1. CuTiNbO$_{5}$ (P2$_{1}$): r2SCAN meta-GGA crystal density 4.30 g/cm^3, crystal binding energy relative to isolated atoms 6.23 eV/atom
2. Bi$_{2}$MnHfS$_{6}$ (Pbcn): r²SCAN+rVV10 crystal density 6.38 g/cm^3, ΔE vs. competing phases 39 meV atom⁻¹, crystal binding energy relative to isolated atoms 4.32 eV/atom
3. Cr$_{6}$Pt (R$\bar{3}$): r2SCAN meta-GGA crystal density 8.70 g/cm^3, ΔE vs. competing phases 106 meV atom⁻¹, crystal binding energy relative to isolated atoms 3.83 eV/atom, total DOS at the Fermi energy 0.54 per eV per atom
4. CBi$_{2}$ (P$\bar{3}$m1): HSE06+D3 crystal density 9.33 g/cm^3
5. YCrO$_{3}$ (yttrium orthochromite) (R3c): r²SCAN+U crystal density 5.65 g/cm^3, ΔE vs. competing phases 56 meV atom⁻¹; vs lab value: YCrO3 (perovskite, Pnma): density = 5.746 g/cm³ (from unit-cell volume)
6. Sc$_{2}$SbTe$_{3}$ (P2$_{1}$/m): r²SCAN+rVV10 crystal density 5.46 g/cm^3, ΔE vs. competing phases 29 meV atom⁻¹, crystal binding energy relative to isolated atoms 4.30 eV/atom, total DOS at the Fermi energy 0.11 per eV per atom
7. tungstenite (tungsten disulphide) (P6$_{3}$/mmc): r²SCAN+rVV10 crystal density 7.58 g/cm^3, ΔE vs. competing phases -916 meV atom⁻¹, crystal binding energy relative to isolated atoms 5.77 eV/atom; vs lab value: density = 7.5 g/cm³ (hexagonal, 298 K), cohesive energy = 5.71 eV per atom (heats of formation)
8. GaZrO4 (P-1): r2SCAN meta-GGA crystal density 5.25 g/cm^3, ΔE vs. competing phases 82 meV atom⁻¹, crystal binding energy relative to isolated atoms 5.98 eV/atom
9. Cs$_{3}$Au$_{3}$Bi$_{2}$ (Cmcm): r2SCAN meta-GGA crystal density 6.87 g/cm^3, ΔE vs. competing phases -23 meV atom⁻¹, crystal binding energy relative to isolated atoms 2.58 eV/atom
10. SrMg$_{2}$O$_{3}$ (Immm): r2SCAN meta-GGA crystal density 4.18 g/cm^3, crystal binding energy relative to isolated atoms 5.19 eV/atom
11. Zr2TiN4 (Amm2): r2SCAN meta-GGA crystal density 6.00 g/cm^3, ΔE vs. competing phases 47 meV atom⁻¹, crystal binding energy relative to isolated atoms 6.76 eV/atom, total DOS at the Fermi energy 0.03 per eV per atom
12. BaTiP$_{2}$ (Cmme): r2SCAN meta-GGA crystal density 3.97 g/cm^3, ΔE vs. competing phases 171 meV atom⁻¹, crystal binding energy relative to isolated atoms 4.48 eV/atom, total DOS at the Fermi energy 0.09 per eV per atom
13. MnAl$_{2}$Sn (P4/nmm): r2SCAN meta-GGA crystal density 5.46 g/cm^3, ΔE vs. competing phases 68 meV atom⁻¹, crystal binding energy relative to isolated atoms 3.55 eV/atom, total DOS at the Fermi energy 0.39 per eV per atom
14. MgHfAl (Pmmn): r2SCAN meta-GGA crystal density 6.34 g/cm^3, ΔE vs. competing phases 35 meV atom⁻¹, crystal binding energy relative to isolated atoms 4.17 eV/atom, total DOS at the Fermi energy 0.48 per eV per atom
15. Bi$_{2}$Se$_{3}$ (bismuth triselenide) (C2/m): r²SCAN+D4 crystal density 6.98 g/cm^3, ΔE vs. competing phases 11 meV atom⁻¹; vs lab value: Bi2Se3 (R-3m): density = 7.27 g/cm³ (solid at its melting point)
16. WCuSi (Pnma): r2SCAN meta-GGA crystal density 11.68 g/cm^3, ΔE vs. competing phases 159 meV atom⁻¹, crystal binding energy relative to isolated atoms 5.51 eV/atom, total DOS at the Fermi energy 0.58 per eV per atom